Computed values

## SnPd4Ba2Sb3 [C222, #21], nickel substituting for palladium (site 2 of 3), sublattice concentration 1/12
LDA results
remark: doubtful: it includes the strain energy of another functional's geometry
ΔE_sub: 0.68 eV

## Ge2N2O [Cm, #8], sodium substituting for germanium, sublattice concentration 1/12
r2SCAN results
ΔE_sub: 6.16 eV

## Cd3Hg5Te8 [Cm], P substituting for Te (site 6 of 8), 1 in 16
LDA results
remark: doubtful: it includes the strain energy of another functional's geometry
ΔE_sub: 0.96 eV

## Al4Ni5Sc [P4/mmm, #123], copper substituting for nickel (14-fold site), sublattice concentration 1/20
r2SCAN results
ΔE_sub: 0.81 eV

## A15 Nb3Te, manganese substituting for niobium, sublattice concentration 1/24
PET-OMat-S (machine-learned potential) results
ΔE_sub: 0.86 eV

## MoTi2 [I4/mmm, #139], zirconium substituting for titanium, sublattice concentration 1/18
HSE06 results
ΔE_sub: -0.01 eV

## chalcopyrite CdSnP2 [I-42d], Mn substituting for Cd, 1 in 8
r2SCAN results
ΔE_sub: -0.31 eV

## Al3GaSb4 [P3m1, #156], cadmium substituting for gallium, sublattice concentration 1/4
LAK results
remark: doubtful: it includes the strain energy of another functional's geometry
ΔE_sub: 0.78 eV

## TaZrTiSe6, cadmium substituting for titanium in a sheet, sublattice concentration 1/4
optPBE-vdW results
remark: doubtful: it includes the strain energy of another functional's geometry
ΔE_sub: 2.86 eV

## CuRh2Ge [Fm-3m, #225], iridium substituting for rhodium, sublattice concentration 1/16
vdW-DF3-opt2 results
ΔE_sub: 0.56 eV

## AlZnCuNi [P4mm, #99], lead substituting for aluminum, sublattice concentration 1/8
LDA results
remark: doubtful: it includes the strain energy of another functional's geometry
ΔE_sub: 2.70 eV

## RbKHgTe [F-43m], Sr substituting for K, 1 in 8
r2SCAN results
remark: doubtful
ΔE_sub: 0.18 eV

## Ge3Si5C6 [P1, #1], sulfur substituting for carbon (site 6 of 6), sublattice concentration 1/12
mBEEF results
remark: doubtful: it includes the strain energy of another functional's geometry
ΔE_sub: 2.46 eV

## silver arsenate [R3c, #161], sulfur substituting for oxygen (1-fold site), sublattice concentration 1/16
rMS-RPBEl results
remark: doubtful: it includes the strain energy of another functional's geometry
ΔE_sub: 0.72 eV

## Zr4S5SeTe2 [Pm, #6], arsenic substituting for sulfur (site 5 of 5), sublattice concentration 1/15
r2SCAN-L results
remark: doubtful: it includes the strain energy of another functional's geometry
ΔE_sub: 2.16 eV

## C40 chromium disilicide [P6222, #180], oxygen substituting for silicon, sublattice concentration 1/18
PBEsol results
ΔE_sub: 1.60 eV

## rhombohedral aluminum carbide, manganese substituting for aluminum (site 2 of 2), sublattice concentration 1/16
GAM results
ΔE_sub: 0.56 eV

## In4Ni2MgCa [Amm2, #38], barium substituting for calcium, sublattice concentration 1/4
PBEsol results
ΔE_sub: 0.59 eV

## NiYP2 [I-4m2, #119], selenium substituting for phosphorus, sublattice concentration 1/18
PBEsol results
ΔE_sub: 0.21 eV

## Nb2Hf2CN3 [P4/mmm, #123], titanium substituting for hafnium (next to 6 N), sublattice concentration 1/8
PBEsol results
ΔE_sub: 0.10 eV

## La8RuIrPt2 [P2/m], Au substituting for Pt, 1 in 8
PBEsol results
ΔE_sub: 1.04 eV

## MnFe2ZnN [P4/mmm], Cd substituting for Fe, 1 in 12
SevenNet-l3i5 (machine-learned potential) results
ΔE_sub: 2.01 eV

## Zn2CuPt9 [P4/mmm, #123], gallium substituting for zinc, sublattice concentration 1/8
r2SCAN results
ΔE_sub: -0.20 eV

## Sc4Sb2AsTe [P2/m], Ti substituting for Sc (next to 2 As, 3 Sb and 1 Te), 1 in 16
PET-OMat-S (machine-learned potential) results
ΔE_sub: 1.44 eV